{"formula": "alpha-NaMnO2", "sg": "C2/m", "xc": "r2SCAN+U", "formation energy [eV per atom]": -2.05}
{"formula": "FeTiN2", "sg": "R-3m", "xc": "r2SCAN+rVV10", "formation energy [eV per atom]": -1.07}
{"formula": "CrNi6Si", "sg": "P4/mmm", "case": "no spin", "xc": "DFT-r2SCAN", "formation energy [eV per atom]": -0.11}
{"formula": "Co3Cl", "sg": "I4/mmm", "xc": "DFT-PBE", "formation energy [eV per atom]": -0.07}
{"formula": "CoAsO4", "sg": "P312", "xc": "r2SCAN+U", "formation energy [eV per atom]": -1.27}
{"formula": "Rb4Ni2O7", "sg": "P-3m1", "xc": "DFT-r2SCAN", "formation energy [eV per atom]": -0.99}
{"formula": "ordered Te4I0.5Br0.5", "sg": "P1", "xc": "optB86b-vdW", "formation energy [eV per atom]": -0.03}
{"formula": "Tl2Hg3S4", "sg": "R3m", "xc": "DFT-PBEsol", "formation energy [eV per atom]": -0.19}
{"formula": "K3Nb5O10", "sg": "C2", "xc": "DFT-r2SCAN", "formation energy [eV per atom]": -2.57}
{"formula": "BaFeSb2", "sg": "P4/nmm", "xc": "DFT-PBE", "formation energy [eV per atom]": -0.45}
{"formula": "Na4Cr3O6", "sg": "R-3m", "xc": "DFT-r2SCAN", "formation energy [eV per atom]": -2.07}
{"formula": "CrTh2ReN6", "sg": "Fm-3m", "xc": "DFT-r2SCAN", "formation energy [eV per atom]": -1.06}
{"formula": "Li2Mn(SO4)F2", "sg": "P-1", "xc": "DFT-r2SCAN", "formation energy [eV per atom]": -2.29}
{"formula": "hcp elemental lead", "xc": "DFT-r2SCAN", "formation energy [eV per atom]": 0.01}
{"formula": "K2Mn3O4", "sg": "Fddd", "xc": "DFT-r2SCAN", "formation energy [eV per atom]": -1.72}
{"formula": "orthorhombic perovskite SrTcO3", "sg": "Pnma", "xc": "DFT-r2SCAN", "formation energy [eV per atom]": -2.43}
{"formula": "MgS", "sg": "P42/mnm", "xc": "DFT-PBE", "formation energy [eV per atom]": -1.42, "experiment": "MgS (Fm-3m): formation enthalpy -82 kcal/mol"}
{"formula": "RbLiWO4", "sg": "P63", "xc": "DFT-PBE", "formation energy [eV per atom]": -2.27}
{"formula": "Na2Nb4O11", "sg": "C2/m", "xc": "DFT-r2SCAN", "formation energy [eV per atom]": -2.76}
{"formula": "CrNiSi", "sg": "Cmcm", "xc": "DFT-r2SCAN", "formation energy [eV per atom]": -0.42}
{"formula": "HoIBr2", "sg": "C2/m", "xc": "r2SCAN+rVV10", "formation energy [eV per atom]": -1.95}
{"formula": "LiBa2Sb", "sg": "Fm-3m", "xc": "r2SCAN+rVV10", "formation energy [eV per atom]": -0.71}
{"formula": "KNi4Se4", "sg": "Cmmm", "xc": "r2SCAN+rVV10", "formation energy [eV per atom]": -0.46}
{"formula": "Li2Fe3SbO8", "sg": "Cm", "xc": "DFT-HSE06", "formation energy [eV per atom]": -1.73}
{"formula": "Bi2GaTe3Cl3", "sg": "P-3", "case": "no spin", "xc": "r2SCAN+rVV10", "formation energy [eV per atom]": -0.71}
{"formula": "Mn4PbSb3", "sg": "Cmcm", "xc": "DFT-r2SCAN", "formation energy [eV per atom]": -0.15}
{"formula": "Na4WO5", "sg": "C2/m", "xc": "DFT-PBE", "formation energy [eV per atom]": -1.97}
{"formula": "Ta2V3Be", "sg": "P63/mmc", "xc": "DFT-r2SCAN", "formation energy [eV per atom]": -0.06}
{"formula": "Li4Rh7As6", "sg": "Im-3m", "xc": "DFT-PBE", "formation energy [eV per atom]": -0.60}
{"formula": "Cs2Cd3Te4", "sg": "Ibam", "xc": "r2SCAN+rVV10", "formation energy [eV per atom]": -0.87}
{"formula": "AgScP2Se6", "sg": "P-31c", "xc": "DFT-r2SCAN", "formation energy [eV per atom]": -0.64}
{"formula": "MgCl2·H2O", "sg": "Pnma", "xc": "r2SCAN+rVV10", "formation energy [eV per atom]": -1.70, "experiment": "formation enthalpy -231.03 kcal/mol for MgCl2(H2O)1 (298 K)"}